{"formula": "Y6NbSe12", "sg": "R-3, No. 148", "xc": "MACE-MPA-0 (machine-learned potential)", "volume per atom [Å³/atom]": 27.1}